{"compound": "the gas-phase silylation AlF3 + SiHCl3 → Al(SiCl3)F2 + HF", "method": "ωB97X-D3(BJ)", "activation entropy ΔS‡ at 298 K and 1 bar for the singlet pathway from isolated reactants [J/(mol K)]": -150.5, "ZPVE term in the enthalpy barrier for the singlet channel with respect to infinitely separated reactants [kJ/mol]": -1.5}
{"compound": "diamond cubic silicon", "system": "Pt_{i}, neutral charge state", "method": "r²SCAN + T-matrix and Boltzmann transport", "remark": "this method missed its lab check; rough, as an atom is too loosely held to be harmonic", "defect concentration at which κ_latt(300 K) is 10% below its defect-free value [per cm³]": 1.7e+18, "defect concentration at which κ_latt(300 K) is 50% below its defect-free value [per cm³]": 3.6e+19}
{"compound": "monoclinic ZrO2, space group P21/c, with Si on 6.25% and Ti on 6.25% of cation sites", "system": "zero stress, one Zr28Si2Ti2O64 special quasirandom structure (SQS)", "method": "HSE06", "remark": "not checked against measurements; the monoclinic phase is strongly distorted", "⟨ε_∞⟩": 4.50}
{"compound": "slab model of the antipolar orthorhombic Pbca HfO2 (100) surface (free-standing, 8 cation layers)", "system": "pristine surface, indexed using lattice parameters 10.0, 5.2 and 5.0 Å", "method": "r²SCAN+rVV10", "remark": "not checked against measurements", "effective CN in cation plane 1, numbered from the surface inward and averaged over both faces": 5.4, "effective CN in cation plane 2, numbered from the surface inward and averaged over both faces": 6.8, "effective CN in cation plane 3, numbered from the surface inward and averaged over both faces": 6.9, "effective CN in cation plane 4, numbered from the surface inward and averaged over both faces": 6.9}
{"compound": "gas-phase reaction As(iPr)3 → AsH(iPr)2 + propene", "method": "CCSD(T)//PBE0-D3(BJ)", "remark": "not checked against measurements", "ΔrH(298 K) [kJ/mol]": 89.0}
{"compound": "pristine TiN (100) facet", "system": "O atom (in CHO2; bonded to C, and to Ti of the surface; one of 2 alike) of reacted HCOOH (split into CHO2 (on Ti) and H (on N)), surface coverage 0.86 nm⁻²", "method": "r²SCAN on r²SCAN+rVV10 geometries", "remark": "other products may be lower", "Bader atomic charge q(O) in the electronic ground state [e]": -1.25, "Bader charge on O in the core-hole state, including the charge of the hole [e]": -0.77, "number of electrons gained by the adsorbate on core-hole formation from Bader analysis, which overestimates the charge transfer": 0.67}
{"compound": "non-polar orthorhombic (Pbcn) HfO2 with Ga on 12.5% of the cation sites and Ta on 12.5% of the cation sites", "system": "stress-free, one quasi-random Hf24Ga4Ta4O64 cell", "method": "r²SCAN+rVV10", "effective coordination number of oxygen": 2.9, "mean bond length around O [Å]": 2.051}
{"compound": "SiMe3F adsorbed on bare W(110)", "system": "not dissociated, surface concentration 0.88E14 cm-2", "method": "r²SCAN+rVV10", "sum of the net atomic Bader charges over the adsorbate [e]": -0.06, "ΔΦ [eV]": -1.07}
{"compound": "TiSi (titanium monosilicide)", "space_group": "No. 62", "system": "unsupported (010) film with a thickness of 0.73 nm, made, number of atomic layers: 4, T: 300 K, transport axis: [100]", "method": "r2SCAN", "remark": "not checked against measurements", "G_ball/W [G₀/nm]": 2.21, "area-specific ballistic conductance G_bal/A [×10¹⁵ S/m²]": 0.236, "ballistic conductance per area normalized to the bulk value": 0.987, "σ/σ_bulk (same constant τ)": 0.605}
{"compound": "bare GaN(10-10)", "system": "etch step NF3(g) → 3 F (each on 1 Ga) + N (on 1 N), which frees N2 (NF3 breaking its N-F bond), 0.99 nm² cell", "method": "r²SCAN+rVV10", "remark": "charges from the smooth valence density", "net charge of the gas-derived atoms at the transition state from Bader analysis [e]": -0.10, "total Bader charge of the gas-derived atoms in the adsorbed product state [e]": -1.96}
{"compound": "InGaZnO4 in the amorphous phase", "system": "O atom (bonded to 4 Zn; 3.23 Å from the defect) at interstitial H (charge -1; as a hydroxyl; nearest metals In at 2.5 Å, In at 2.5 Å, In at 2.6 Å, Zn at 2.9 Å and Ga at 3.1 Å)", "method": "r2SCAN", "remark": "such values missed their lab check; a learned potential made the glass; metals trap two of the electrons, and in HSE06 such forms are almost never as stable as charge +1; includes a lasting rearrangement of the glass", "¹⁷O quadrupole coupling constant (C_Q) [MHz]": 2.37, "asymmetry parameter of the nuclear quadrupole interaction": 0.68}
{"compound": "Br⁻ + RuOBr⁺ ion-pair channel of gas-phase RuOBr2 under electron impact", "method": "CCSD(T)//ωB97X-D3(BJ)", "remark": "not checked against measurements; some of this molecule's thresholds have a large triples correction; a ground state's spin is unsure; spin-contaminated", "thermochemical threshold at 0 K [eV]": 8.69}